Computed values

Formula, Symmetry, Theory, Remark, Mixing energy relative to Rb2ZrBr6 and Rb2ZrCl6 in the Fm-3m structure [meV per atom]
Rb2ZrBr3Cl3, Fmm2, hybrid DFT (HSE06), doubtful: the cell and its end members may not have kept one structure, 2.103